DFT results

Calculations on Hf<sub>10</sub>B<sub>3</sub>Te<sub>6</sub> (space group R-3m) with r2SCAN+rVV10 yield a V/N of 21.1 Å³ per atom.

With PBE, we obtain for cubic CoSe<sub>2</sub> a calculated band gap of 0.00 eV. In experiments on CoSe2 (Pa-3), the band gap is 0 eV (pyrite, a metal, no gap).

With r2SCAN+U, we obtain for Cs<sub>2</sub>FeInF<sub>6</sub> (space group Fm-3m) a ΔE<sub>f</sub> of -2.68 eV per atom.

With r2SCAN, we obtain for HfNi2Zn (space group Fm-3m) a shear modulus G of 52 GPa and a Young's modulus of 141 GPa.

With r2SCAN, we obtain for Ca<sub>3</sub>Ni<sub>9</sub>Zn<sub>4</sub>Al<sub>2</sub> (space group Cmmm) a magnetization M of 0.00 μB/atom.

With PBE, we obtain for TlPd<sub>2</sub>O<sub>4</sub> (space group I4<sub>1</sub>/a) a ΔE<sub>f</sub> of -0.54 eV per atom.

With HSE06, we obtain for CsLi<sub>3</sub>Hg<sub>2</sub>S<sub>4</sub> (space group Cmme) a calculated minimum direct energy gap of 3.73 eV.

With r2SCAN, we obtain for CaPbLa2O6 (space group P21/c) a ΔE<sub>f</sub> of -2.84 eV per atom.

With r2SCAN, we obtain for La<sub>2</sub>Ir<sub>7</sub> (space group R-3m) a magnetization M of 0.00 μB/atom.

Calculations on SrZnCl<sub>4</sub> (space group I4<sub>1</sub>/a) with G0W0 from r2SCAN (with r2SCAN's spin-orbit coupling added) yield a calculated minimum direct band gap (G0W0+SOC) of 7.49 eV and a calculated energy of the minimum direct gap above E<sub>g</sub> in G₀W₀ with SO coupling of 0.00 eV.

Calculations on YNiGe<sub>2</sub> (space group Cmcm) with r2SCAN yield an incompressibility of 110 GPa.

Calculations on CuMn2SbO6 (space group R3) with r2SCAN yield a largest atom-resolved magnetic moment of 4.02 Bohr magnetons, a net magnetization of 0.84 T and an energy by which FM order is favored over the best competing order of 0.0 meV per magnetic atom.

Calculations on Cu2BeBS4 (space group I-4, No. 82) with PBE yield a V/N of 15.2 Å³ per atom.

With PBE, we obtain for Lu<sub>3</sub>S<sub>4</sub>I (space group Cc) a V/N of 27.0 Å³ per atom.

Calculations on UO (space group R-3m) with r2SCAN+U yield a shear modulus G of 67 GPa and a Young's modulus of 170 GPa.

With r2SCAN, we obtain for Au2InGa2 (space group P63/mmc) a mass density of 10.68 g cm⁻³, a cohesion energy of 3.25 eV per atom and a total density of states (TDOS) at E<sub>F</sub> of 0.32 per eV per atom.

With r2SCAN+U, we obtain for CsCaCeF<sub>6</sub> (space group F-43m) (remark: the magnetic order is undecided) a magnetization M of 0.11 μB/atom.

With r2SCAN with spin-orbit coupling in second variation, we obtain for Ba2FeOsO6 (space group Fm-3m) an orbital magnetic moment of the most magnetic atom (r2SCAN) of 0.051 Bohr magnetons.

Calculations on Ca<sub>7</sub>Mn<sub>3</sub>F<sub>20</sub> (space group P2<sub>1</sub>/c) with r2SCAN+U yield a V/N of 13.1 Å³ per atom.

Calculations on Co<sub>3</sub>Ni<sub>3</sub>Pt<sub>2</sub> (space group R-3m) with r2SCAN yield a mass density of 12.89 g cm⁻³, a cohesion energy of 5.02 eV per atom and a total density of states (TDOS) at E<sub>F</sub> of 0.844 per eV per atom.

Calculations on W<sub>3</sub>TeSe<sub>5</sub> (space group Cmc2<sub>1</sub>) with r2SCAN+rVV10 yield a V/N of 21.6 Å³ per atom.

Calculations on Sr<sub>2</sub>FeO<sub>3</sub>Cl (space group I4mm) with r2SCAN+U yield a mass density of 4.34 g cm⁻³ and an energy relative to competing phases of 58 meV/atom.

Calculations on MgVO<sub>3</sub> (space group Cmcm) with PBE yield a mass density of 2.87 g cm⁻³, an energy relative to competing phases of -23 meV/atom and a cohesion energy of 5.80 eV per atom.

Calculations on Tl<sub>2</sub>PtI<sub>6</sub> (space group P4/mnc) (compare: mixture) with RPBE yield a RPBE equilibrium volume of 46.02 Å³ per atom and an E<sub>form</sub> (GGA-RPBE) of -0.394 eV per atom.

With r2SCAN+U+rVV10, we obtain for TlNiCl<sub>3</sub> (space group Pm-3m) a V/N of 22.2 Å³ per atom.

With a fit to the RPA's screening (on r2SCAN's bands), we obtain for Cs<sub>3</sub>BiCl<sub>6</sub> (space group P2<sub>1</sub>/c) an inverse screening radius of 1.18 Å⁻¹.

Calculations on Ge2SiO6 (space group P42/mnm) with r2SCAN yield a V/N of 8.8 Å³ per atom.

With r2SCAN, we obtain for Co<sub>4</sub>Sb<sub>5</sub>As<sub>3</sub> (space group P1) a ΔE<sub>f</sub> of -0.12 eV per atom.

Calculations on Li<sub>3</sub>ScZn<sub>4</sub> (space group I-42d) with r2SCAN yield a V/N of 15.0 Å³ per atom.

Calculations on HfFe<sub>5</sub> (space group P6/mmm) with r2SCAN yield a magnetization M of 1.89 μB/atom.

Calculations on CaLaCuS<sub>3</sub> (space group Pmmn) with r2SCAN yield a mass density of 4.25 g cm⁻³, an energy relative to competing phases of 57 meV/atom and a cohesion energy of 5.02 eV per atom.

Calculations on CsAgPdBr<sub>6</sub> (space group F-43m) with r2SCAN+rVV10 yield a V/N of 31.9 Å³ per atom.